DFT results

Within r²SCAN, ZrNa2S3 (C2/m) is found to have an atomic volume of 21.0 Å³/atom.

NiRhZn2 (Fm-3m) was studied in r²SCAN, where its atomic volume equals 12.5 Å³/atom.